Calculated properties

cubic NbPtCu4 in F-43m, biaxially strained by +3.6% in the (001) plane by r²SCAN → electronic DOS in a window of about ±0.2 eV centered on the Fermi energy 0.580 states/eV per atom, average in-plane stress (tensile positive) 10.45 GPa
rhombohedral Pt3Al4 in R-3m by GGA-PBEsol → electronic DOS in a window of about ±0.2 eV centered on the Fermi energy 0.367 states/eV per atom